Simulation summary

## orthorhombic Be2PdO4 (space group Cmmm, orthorhombic)
PBEsol results
electron effective mass: 0.63 electron masses

## trigonal BaTiWO6 (space group P312, trigonal)
r2SCAN+rVV10 results
remark: doubtful
electron effective mass: 2.32 electron masses